Computed values

β-trisilicon tetranitride in P63/m, Si self-interstitial (Si_i), net magnetization 1 μB (q = +1), 0 μB (q = 0)
functional: r2SCAN + one-dimensional multiphonon theory with HSE06 coupling
remark: the spin is unsure; other routes probably dominate; depends on where the coupling is taken; such values missed their lab check badly, and real capture can be far faster
σn (direct multiphonon, 300 K, q = +1): 5.6e-18 cm²

monoclinic hafnium(IV) oxide, Ta interstitial (Ta_i), net magnetization 1 μB (q = +2), 0 μB (q = +1)
functional: DD-r2SCAN + one-dimensional multiphonon theory with HSE06 coupling
remark: other routes probably dominate; near or past the s-wave limit, so it only shows fast capture; such values missed their lab check badly, and real capture can be far faster
σn (direct multiphonon, 300 K, q = +2): 5e-17 cm²